DFT results

Re8CrFeSi6 (I-42m) | r2SCAN meta-GGA | net magnetic moment: 0.17 μB per atom
FeCo7 (P-6m2), (11-20) surface, 6.1 Å film | GGA-PBEsol | net magnetic moment: 1.85 μB per atom
EuGa₄ (I4/mmm, tetragonal), (100) surface plane, 8.6 Å film | HISS | net magnetic moment: 1.43 μB per atom
Cr4GeC2As (P-6m2), (11-20) surface, 7.3 Å film | r2SCAN meta-GGA | net magnetic moment: 0.86 μB per atom
TaCoAl2 (P4/mmm), (110) surface, 12.0 Å film | r2SCAN meta-GGA | net magnetic moment: 0.18 μB per atom
Fe₅PdPt₄ (P2/m, monoclinic), (110) surface plane, 9.2 Å film | vdW-DF | net magnetic moment: 1.69 μB per atom
Co4Pt4Ni5Rh (Pm) | r2SCAN meta-GGA | net magnetic moment: 0.96 μB per atom
CoGaMn (I4mm, tetragonal), (100) surface plane, 4.4 Å film | HSE12 | net magnetic moment: 1.99 μB per atom
Na2Li2IrO4 (C2/m), (001) surface, 6.0 Å film | r2SCAN+rVV10 | net magnetic moment: 0.11 μB per atom
HfMg₃MnN₆Ti (C2, monoclinic) | WC | net magnetic moment: 0.25 μB per atom
FeNiSe4 (C2/m), sheet, 1 layer | rVV10 | net magnetic moment: 0.26 μB per atom
Co4NiCu2 (R-3m), (11-20) surface, 6.2 Å film | r2SCAN meta-GGA | net magnetic moment: 1.12 μB per atom